| Compound | Symmetry | System | Functional | Remark | Result |
|---|---|---|---|---|---|
| ordered Zn$_{0.5}$Hg$_{0.5}$Se$_{0.5}$Te$_{0.5}$ | P3m1, trigonal | - | PBEsol+D3(BJ) | doubtful: it includes the strain energy of another functional's geometry | enthalpy of formation -0.20 eV/atom |
| CuFeN | P4/nmm, tetragonal | under an applied pressure of 8 GPa | DFT (PBEsol) | without LO-TO splitting | highest Γ-point phonon frequency 541 cm-1 |
| RbCdLaF6 | P312 | - | r2SCAN+D3(BJ)-ATM | - | calculated band-gap energy 5.80 eV |
| spinel Al$_2$MgSe$_4$ | - | - | hybrid DFT (HSE06) | - | mean atomic volume 22.1 Å³/atom |